First-principles data

When a (001)-oriented surface of monoclinic zirconia (7.8 Å thin film) is calculated with PBE (remark: doubtful: it includes the strain energy of another functional's geometry), the surface energy is 1.2 J/m^2. As measured, ZrO2 (monoclinic, P21/c) has a mean surface energy of 2.9 J/m² (surface enthalpy, hydrated surface, averaged over facets, calorimetry on nanoparticles). When a (010)-oriented surface of CN$_{3}$Nb$_{2}$V$_{2}$ (Cm, #8) (7.6 Å thin film) is calculated with PET-MAD-S 1.6 (machine-learned potential), the surface energy is 2.6 J/m^2. When a (10-10)-oriented surface of layered hexagonal aluminum nitride (P6$_{3}$/mmc, #194) (5.7 Å thin film) is calculated with PBE, the surface energy is 1.8 J/m^2. We ran PBEsol on a (10-10)-oriented surface of CoPd (R-3m, #166) (3.8 Å thin film) and found that its surface energy is 2.1 J/m^2. We ran SCAN on the (11-20) surface of AgCuAl3 (P3m1) (6.3 Å film) (remark: doubtful: it includes the strain energy of another functional's geometry) and found that its surface energy is 1.0 J/m^2. We ran PBE on a (101)-oriented surface of GeMg$_{4}$Si (P4/mmm, #123) (14.5 Å thin film) and found that its surface energy is 0.6 J/m^2. When a (001)-oriented surface of AlCu$_{2}$GaO$_{4}$ (Pnnm, #58) (4.4 Å thin film) is calculated with PBEsol, the surface energy is 1.3 J/m^2. We ran MACE-MPA-0 (machine-learned potential) on a (100)-oriented surface of HInO$_{2}$ (Pmn2$_{1}$, #31) (9.9 Å thin film) and found that its surface energy is 1.1 J/m^2. When the (11-20) surface of Hg2STe (R3m) (4.4 Å film) is calculated with PET-MAD-S 1.6 (machine-learned potential), the surface energy is 0.1 J/m^2. When the (010) surface of InGaAlN3 (Cm) (9.7 Å film) is calculated with PBEsol, the surface energy is 1.8 J/m^2. When a (11-20)-oriented surface of CdPbTe$_{2}$ (R-3m, #166) (8.7 Å thin film) is calculated with r2SCAN+SOC (remark: doubtful: it includes the strain energy of another functional's geometry), the surface energy is 0.2 J/m^2. When a (010)-oriented surface of AsGaNiPd (Pmn2$_{1}$, #31) (16.9 Å thin film) is calculated with r²SCAN, the surface energy is 1.4 J/m^2. When a (100)-oriented surface of lithium iron arsenide (P4/nmm, #129) (7.6 Å thin film) is calculated with PBE, the surface energy is 1.1 J/m^2. When a (010)-oriented surface of alpha-lithium metaborate (8.7 Å thin film) is calculated with AM05 (remark: doubtful: it includes the strain energy of another functional's geometry), the surface energy is 0.7 J/m^2. When a (11-20)-oriented surface of Cd$_{2}$S$_{2}$SeZn (P3m1, #156) (8.3 Å thin film) is calculated with LDA (remark: doubtful: it includes the strain energy of another functional's geometry), the surface energy is 0.5 J/m^2. We ran PBEsol on a (11-20)-oriented surface of manganese antimonide (P6$_{3}$/mmc, #194) (4.0 Å thin film) and found that its surface energy is 0.9 J/m^2. We ran PET-OMat-S (machine-learned potential) on a (110)-oriented surface of B2 cesium chloride (23.0 Å thin film) and found that its surface energy is 0.1 J/m^2. We ran PBE on a (001)-oriented surface of NiSiTi (P4/nmm, #129) (12.4 Å thin film) and found that its surface energy is 1.8 J/m^2. We ran PBE on the (10-10) surface of Ta2NbN3 (P-62m) (4.4 Å film) and found that its surface energy is 3.2 J/m^2. We ran PBEsol on a (100)-oriented surface of CrO$_{4}$Sn (Cmmm, #65) (6.5 Å thin film) and found that its surface energy is 1.0 J/m^2. When a (0001)-oriented surface of ScZn$_{3}$ (P6$_{3}$/mmc, #194) (8.6 Å thin film) is calculated with PET-OMAD-S (machine-learned potential), the surface energy is 1.3 J/m^2. We ran SevenNet-0 (machine-learned potential) on a (001)-oriented surface of tantalum (Im-3m, #229) (6.6 Å thin film) and found that its surface energy is 2.7 J/m^2. In the lab, Ta (bcc, Im-3m) shows a mean surface energy of 2.9 J/m² (value for 0 K). We ran PBE on a (010)-oriented surface of AlGaSb$_{2}$ (Cm, #8) (6.6 Å thin film) and found that its surface energy is 0.5 J/m^2. When a (11-20)-oriented surface of Co$_{2}$Pd (P-3m1, #164) (3.8 Å thin film) is calculated with PET-OMat-S (machine-learned potential), the surface energy is 1.9 J/m^2. When a (001)-oriented surface of rock salt magnesium oxide (12.7 Å thin film) is calculated with PBE, the surface energy is 0.9 J/m^2. As measured, the (001) surface of MgO (Fm-3m) has a surface energy of 1.2 J/m² (rock-salt, (001) face). We ran PBE on the (010) surface of CoNiGeSi (Pmc21) (11.8 Å film) and found that its surface energy is 1.9 J/m^2. We ran PBEsol on a (11-20)-oriented surface of ferroelectric lithium niobate (R3c, #161) (7.7 Å thin film) and found that its surface energy is 1.2 J/m^2. When a (11-20)-oriented surface of AlN$_{2}$Sc (R3m, #160) (4.8 Å thin film) is calculated with LDA, the surface energy is 1.9 J/m^2. When a (100)-oriented surface of Al$_{3}$As$_{5}$In$_{2}$ (Imm2, #44) (4.1 Å thin film) is calculated with LDA (remark: doubtful: it includes the strain energy of another functional's geometry), the surface energy is 0.7 J/m^2. We ran EAM (force field) on a (0001)-oriented surface of MoPb$_{2}$ (P6$_{2}$22, #180) (7.6 Å thin film) and found that its surface energy is 0.5 J/m^2. We ran PBE on a (100)-oriented surface of niobium diarsenide (C2/m, #12) (4.1 Å thin film) and found that its surface energy is 1.0 J/m^2. When a (010)-oriented surface of magnesium germanium phosphide (Pna2$_{1}$, #33) (12.2 Å thin film) is calculated with PBE, the surface energy is 0.6 J/m^2.